Calculated properties

formula; symmetry; case; method; calculated band gap [eV]
triclinic HfO16Ti7; P1; -1% uniaxial strain parallel to [001]; GW (G0W0@r²SCAN); 3.86
orthorhombic FePbTi; Cmcm; -; v2-sregTM; 0.00
monoclinic BrH3LiN; P21; -; OFR2; 4.73
tetragonal NbSn4Ta; I422; (110) in-plane biaxial strain of +1.5%; hybrid DFT (HSE06); 0.00
tetragonal AlCuMg2S4; I-42m; -; hybrid DFT (HSE06); 3.52
triclinic AsN3O2Si4; P1; P1 chemical order, 54% hetero-pairs; DFT-PBEsol; 3.21
trigonal Al2As3Ga2P; P3m1; +1% uniaxial strain parallel to [0001]; LC-ωPBE; 6.15
monoclinic Ge2Mg2PSb3; C2; -; HSEsol; 1.12